Q: What does r²SCAN+rVV10 with HSE06 band edges give for the P-AuBr (001)/cubic Si (110) heterojunction, coincidence cell 2?
A: The barrier height for holes going from AuBr to Si is 0.0846 eV and the barrier height for electrons going from Si to AuBr is 1.47 eV.

Task: estimate the r²SCAN+rVV10 with HSE06 band edges result for the hexagonal Sc2O2S (0001)/tetragonal SnO2 (110) heterojunction.
Answer: barrier height for holes going from Sc2O2S to SnO2 2.70 eV and barrier height for electrons going from SnO2 to Sc2O2S 3.09 eV